Computed values

[harmonic transition-state theory on RPBE//rev-vdW-DF2] bimolecular surface step from Al(N(CH3)2)2* + RuCl2(CO)3* to Al(N(CH3)2)2Cl* + RuCl(CO)3* on RuAl(100) terminated by Al atoms (remark: close to its periodic image, so may depend on the cell's size; a lower path, on which other bonds change too, may exist): log10 of the site-normalized backward rate constant in s⁻¹ at unit coverages, 300 °C = 2.5
[harmonic transition-state theory on RPBE//rev-vdW-DF2] the reaction SiCl3I* → SiCl3* + I* on Si-terminated C49-TiSi2(021) (axes a < c < b): log10 of the site-normalized backward rate constant in s⁻¹ at unit coverages, 300 °C = 1.1, log10 of the probability of reaction per surface impingement from the gas at 300 °C = -9.9
[harmonic transition-state theory on r2SCAN+rVV10//rev-vdW-DF2] the reaction CH2CCHCCH* → CH2CCHC* + CH* on Al-terminated θ-CuAl2(001) (remark: the same calculation in rev-vdW-DF2 missed its lab check on barriers; the surface itself rearranges): log10 of the site-normalized backward rate constant in s⁻¹ at unit coverages, 300 °C = 0.5
[harmonic transition-state theory on RPBE//rev-vdW-DF2] HF(a) → F(a) + H(a) on the Mo(110) surface predosed with carbon to a coverage of 11.6 atoms/nm², supercell area of 1.12 nm² (remark: the surface itself rearranges; the layer rearranges into a lower form than its reference; the layer has a lower arrangement that the search missed; counts from the reactant's rearranged layer; the search may have missed a lower arrangement of the layer; may include a further rebuilding of the surface): log10 of the site-normalized backward rate constant in s⁻¹ at unit coverages, 300 °C = -6.1